Computed values

Crystal, Case, Theory, Remark, Result
non-crystalline In–Ga–Zn oxide with [In]:[Ga]:[Zn] = 1:4:1, "O atom (bonded to 1 In, 1 Ga and 2 Zn at 1.81 to 2.27 Å), quenched, defect-free, sample ID 4", r2SCAN, such values missed their lab check; a learned potential made the glass, ¹⁷O quadrupole coupling constant (C_Q) 3.84 MHz; asymmetry ηQ of the quadrupole coupling tensor 0.61
amorphous In-Ga-Zn oxide (In:Ga:Zn = 2:3:1), "O atom (bonded to 3 In and 1 Zn; 3.36 Å from the defect) at interstitial H (charge +1; as a hydroxyl; nearest metals Zn at 2.5 Å, Ga at 2.6 Å, In at 2.6 Å, In at 2.7 Å and In at 2.7 Å)", HSE06 on r2SCAN geometries, such values missed their lab check; a learned potential made the glass, ¹⁷O quadrupole coupling constant (C_Q) -2.70 MHz
amorphous In-Ga oxide (In:Ga = 2:1), "O atom (bonded to 1 In and 2 Ga; 2.83 Å from the defect) at an O vacancy holding one H (charge +1; as H on metal; the missing O was bonded to 3 In and 1 Ga; nearest metals In at 2.2 Å, In at 2.2 Å, In at 2.2 Å, Ga at 2.3 Å and Ga at 4.0 Å)", HSE06 on r2SCAN geometries, such values missed their lab check; a learned potential made the glass, ¹⁷O quadrupole coupling constant (C_Q) 4.87 MHz
glassy InGaZnO4, "O atom (bonded to 2 In, 1 Ga and 1 Zn; 3.23 Å from the defect) at an O vacancy holding one H (charge -1; as H on metal; the missing O was bonded to 1 Ga and 3 Zn; nearest metals Zn at 1.6 Å, Zn at 1.8 Å, Ga at 1.9 Å, Zn at 2.0 Å and In at 3.4 Å)", LAK on r2SCAN geometries, "such values missed their lab check; a learned potential made the glass; metals trap two of the electrons, and in HSE06 such forms are almost never as stable as charge +1", ¹⁷O quadrupole coupling constant (C_Q) -1.25 MHz
amorphous In-Ga oxide (In:Ga = 3:1), "O atom (bonded to 3 In and 1 Ga; 2.72 Å from the defect) at an O vacancy holding one H (charge +1; as H on metal; the missing O was bonded to 3 In and 1 Ga; nearest metals Ga at 1.8 Å, In at 2.2 Å, In at 2.3 Å, In at 2.8 Å and Ga at 3.4 Å)", HSE06 on r2SCAN geometries, such values missed their lab check; a learned potential made the glass, ¹⁷O quadrupole coupling constant (C_Q) 2.38 MHz
"indium gallium oxide (amorphous, 1 In per 2 Ga)", "O atom (bonded to 1 In and 2 Ga at 1.88 to 2.15 Å), quenched, defect-free, sample ID 3", r2SCAN, "such values missed their lab check; a learned potential made the glass; the sign means little, as η is near 1", ¹⁷O quadrupole coupling constant (C_Q) -5.02 MHz; asymmetry ηQ of the quadrupole coupling tensor 1
"indium gallium oxide (amorphous, 1 In per 5 Ga)", "O atom (bonded to 1 In and 2 Ga; 2.62 Å from the defect) at an O vacancy holding two H (charge 0; as two H on metals; the missing O was bonded to 1 In and 2 Ga; nearest metals Ga at 1.6 Å, Ga at 2.1 Å, In at 2.4 Å, Ga at 3.2 Å and Ga at 3.6 Å)", r2SCAN, such values missed their lab check; a learned potential made the glass, ¹⁷O quadrupole coupling constant (C_Q) 4.70 MHz; asymmetry ηQ of the quadrupole coupling tensor 0.50
non-crystalline In–Ga–Zn oxide with [In]:[Ga]:[Zn] = 2:1:3, "O atom (bonded to 2 In and 2 Zn; 3.35 Å from the defect) at an O vacancy holding one H (charge -1; as H on metal; the missing O was bonded to 2 In and 1 Ga; nearest metals Ga at 2.0 Å, In at 2.4 Å, In at 2.4 Å, Zn at 3.1 Å and Ga at 3.1 Å)", r2SCAN, "such values missed their lab check; a learned potential made the glass; it may ionize in a larger cell; metals trap two of the electrons, and in HSE06 such forms are almost never as stable as charge +1; includes a lasting rearrangement of the glass", ¹⁷O quadrupole coupling constant (C_Q) 3.10 MHz; asymmetry ηQ of the quadrupole coupling tensor 0.51
"gallium zinc oxide (amorphous, 5 Ga per 1 Zn)", "O atom (bonded to 3 Ga; 2.21 Å from the defect) at an O vacancy (charge +2; the missing O was bonded to 4 Ga; nearest metals Ga at 2.0 Å, Ga at 2.1 Å, Ga at 2.3 Å, Ga at 2.4 Å and Ga at 3.6 Å)", LAK on r2SCAN geometries, such values missed their lab check; a learned potential made the glass, ¹⁷O quadrupole coupling constant (C_Q) 6.15 MHz
"gallium zinc oxide (amorphous, 2 Ga per 1 Zn)", "O atom (bonded to 3 Ga and 1 Zn; to 3 Ga without the defect; 2.61 Å from the defect) at interstitial H (charge -1; as a hydroxyl; nearest metals Ga at 2.4 Å, Zn at 2.7 Å, Ga at 2.8 Å, Ga at 3.0 Å and Ga at 3.0 Å)", HSE06 on r2SCAN geometries, such values missed their lab check; a learned potential made the glass; metals trap two of the electrons, ¹⁷O quadrupole coupling constant (C_Q) 1.19 MHz
amorphous Ga2O3, "O atom (bonded to 3 Ga; 3.03 Å from the defect) at interstitial H (charge -1; as H on metal; nearest metals Ga at 1.6 Å, Ga at 1.8 Å, Ga at 3.3 Å, Ga at 3.3 Å and Ga at 3.4 Å)", r2SCAN, such values missed their lab check; a learned potential made the glass; usually not the lowest form at this charge, ¹⁷O quadrupole coupling constant (C_Q) 4.66 MHz; asymmetry ηQ of the quadrupole coupling tensor 0.40
amorphous Ga-Zn oxide (Ga:Zn = 1:5), "O atom (bonded to 4 Zn at 1.91 to 2.01 Å), defect-free, quenched sample 5", r2SCAN, "such values missed their lab check; a learned potential made the glass; the sign means little, as η is near 1", ¹⁷O quadrupole coupling constant (C_Q) -1.14 MHz; asymmetry ηQ of the quadrupole coupling tensor 0.92
"indium zinc oxide (amorphous, 1 In per 2 Zn)", "O atom (bonded to 3 In and 1 Zn; to 4 In without the defect; 2.86 Å from the defect) at interstitial H (charge +1; as a hydroxyl; nearest metals Zn at 2.3 Å, In at 2.7 Å, Zn at 2.8 Å, In at 2.9 Å and Zn at 3.0 Å)", r2SCAN, such values missed their lab check; a learned potential made the glass; includes a lasting rearrangement of the glass, ¹⁷O quadrupole coupling constant (C_Q) 2.78 MHz; asymmetry ηQ of the quadrupole coupling tensor 0.46
"gallium zinc oxide (amorphous, 1 Ga per 1 Zn)", "O atom (bonded to 2 Ga and 2 Zn; 3.98 Å from the defect) at an O vacancy holding two H (charge +2; as one H on metal and a hydroxyl; the missing O was bonded to 2 Ga and 1 Zn; nearest metals Ga at 1.5 Å, Zn at 2.4 Å, Ga at 2.5 Å, Zn at 3.1 Å and Zn at 3.3 Å)", r2SCAN, "such values missed their lab check; a learned potential made the glass; the sign means little, as η is near 1", ¹⁷O quadrupole coupling constant (C_Q) 2.05 MHz; asymmetry ηQ of the quadrupole coupling tensor 0.98